Calculated properties

rutile TiO2 with 2 La for Ti and 1 O vacancy in 8 formula units (lowest arrangement found, (001) film at 0% biaxial strain, space group P1, the ideal rutile cell's axes a ≤ b, single domain at 0 K and fixed strain) was studied in DFT-LDA (remark: the same calculation in r2SCAN+rVV10 missed its lab check; the rutile cell is partly reconstructed; undoped rutile TiO2 comes out much too soft), where its minimum principal static relative permittivity equals 13.3, its intermediate principal static dielectric constant equals 25.2 and its maximum principal static relative permittivity equals 30.1.
TiO2 (rutile) ((101) film strained 50% of the way to the lattice of SnO2, space group P1, the ideal rutile cell's axes, single domain at 0 K and fixed strain) was studied in DFT (PBEsol) (remark: the same calculation in r2SCAN+rVV10 missed its lab check; undoped rutile TiO2 comes out much too soft), where its minimum principal static relative permittivity equals 121, its intermediate principal static dielectric constant equals 141 and its maximum principal static relative permittivity equals 471.
Within r2SCAN+rVV10 with PBEsol's Born charges and ε∞, Ge-doped rutile TiO2 (1 Ge replacing Ti in 8 formula units) (coherent (110) film at 0% biaxial strain, one C2/m domain, ideal rutile axes chosen so that a ≤ b, 0 K, strain held constant) (remark: this method missed its lab check; for one orientation of the dopants; undoped rutile TiO2 comes out much too soft) is found to have a minimum principal static relative permittivity of 116, an intermediate principal static dielectric constant of 137 and a maximum principal static relative permittivity of 153.
Within DFT (PBEsol), rutile TiO2 with 1 Ge for Ti in 8 formula units ((101) film clamped to the lattice of IrO2, space group P-1, the ideal rutile cell's axes, single domain at 0 K and fixed strain) (remark: the same calculation in r2SCAN+rVV10 missed its lab check; undoped rutile TiO2 comes out much too soft) is found to have a minimum principal static relative permittivity of 99.5, an intermediate principal static dielectric constant of 153 and a maximum principal static relative permittivity of 184.
Within DFT-LDA, rutile TiO2 with 1 Ti replaced by Mg and 2 by Sb in a supercell of 8 formula units (lowest-energy configuration found, relaxed at zero stress, space group Imm2, ideal rutile axes a ≤ b, single domain, clamped, 0 K) (remark: the same calculation in r2SCAN+rVV10 missed its lab check; functionals disagree over twofold along one direction; the cell is polar, so this may be a frozen ferroelectric's response; undoped rutile TiO2 comes out much too soft) is found to have a minimum principal static relative permittivity of 31.6, an intermediate principal static dielectric constant of 60.4 and a maximum principal static relative permittivity of 144.
a cell of 16 MgO formula units in the NaCl structure with 2 Be substituting for Mg (one quasi-random cell, (111) film at -1% biaxial strain, space group P1, pseudocubic axes a ≤ b ≤ c, single domain at 0 K and fixed strain) was studied in DFT-LDA (remark: the same calculation in r2SCAN+rVV10 missed its lab check; r2SCAN+rVV10 misses the rise in permittivity seen in real (Be,Mg)O films), where its minimum principal static relative permittivity equals 9.04, its intermediate principal static dielectric constant equals 10.0 and its maximum principal static relative permittivity equals 10.3.
Within DFT (PBEsol), rutile TiO2 ((111) film strained 25% of the way to the lattice of WO2, space group C2/c, the ideal rutile cell's axes a ≤ b, single domain at 0 K and fixed strain) (remark: the same calculation in r2SCAN+rVV10 missed its lab check; undoped rutile TiO2 comes out much too soft) is found to have a minimum principal static relative permittivity of 146, an intermediate principal static dielectric constant of 202 and a maximum principal static relative permittivity of 510.
Within r2SCAN+rVV10 with PBEsol's Born charges and ε∞, perovskite SrTiO3 with 1 Hf for Ti in 4 formula units ((001) film at 0% biaxial strain, space group P1, pseudocubic axes a ≤ b, single domain at 0 K and fixed strain) (remark: this method missed its lab check; for one orientation of the dopants; the cell is polar, so this may be a frozen ferroelectric's response; omits the quantum motion that keeps real SrTiO3 non-polar) is found to have a minimum principal static relative permittivity of 51.5, an intermediate principal static dielectric constant of 87.4 and a maximum principal static relative permittivity of 116.